According to WC, Zn on the Fe site (Zn_{Fe}) in τ4-FeAl₃Si₂ in Pbcn (1 in every 4 substituted) (remark: doubtful: it includes the strain energy of another functional's geometry) has a substitution energy of 3.22 eV.

At the r²SCAN+D3(BJ)-ATM level, P on the S site (P_{S}) (site 1 of 2) in monoclinic Ag₂HgSnS₃Se in Cm (1 in every 12 substituted) (remark: doubtful: it includes the strain energy of another functional's geometry) shows a substitution energy of 1.38 eV.

At the r²SCAN+rVV10 level, La on the Ba site (La_{Ba}) (10-fold site) in monoclinic barium iridium trioxide in C2/c (1 in every 6 substituted) shows a substitution energy of -1.79 eV.

According to DFT-HSE06, Cd on the Zn site (Cd_{Zn}) (next to 6 Ag and 4 Zn) in monoclinic SrAg₇Zn₅ in C2 (1 in every 10 substituted) (remark: doubtful: it includes the strain energy of another functional's geometry) has a substitution energy of 0.01 eV.